Calculated properties

- low-density non-crystalline InGaZnO4 (mass density 4.75 g/cm³), Ga atom (bonded to 5 O; 2.62 Å from the defect) at an O vacancy (charge 0; the missing O was bonded to 3 In and 1 Ga; nearest metals In at 1.6 Å, In at 2.2 Å, In at 2.5 Å, Ga at 2.6 Å and Zn at 3.4 Å): LAK on r2SCAN geometries (remark: such values missed their lab check; a learned potential made the glass) ⁷¹Ga C_Q -25.4 MHz